{"compound": "orthorhombic ordered BaYSb0.75As0.25", "space_group": "Amm2", "method": "vdW-DF-C09", "remark": "doubtful: it includes the strain energy of another functional's geometry", "E_form [eV per atom]": -0.95}